DFT results

Pb4SnSeTe4 in R3m, (11-20) surface, 4.6 Å film by DFT (PBE) → average nearest-neighbour interatomic distance 2.976 Å, film thickness t from the outermost nuclear positions 2.594 Å, min. internuclear distance 2.754 Å
tetragonal Li2PbGeS4 in I-42m, neutral vacancy on the Pb sublattice (V_Pb), 32-atom cell, chemical potentials of the pure elements by r2SCAN meta-GGA → defect formation energy 3.95 eV